Calculated properties

YMnC in P42/mmc / r2SCAN+rVV10 (remark: not the ground state) / ΔE<sub>f</sub> -0.37 eV/atom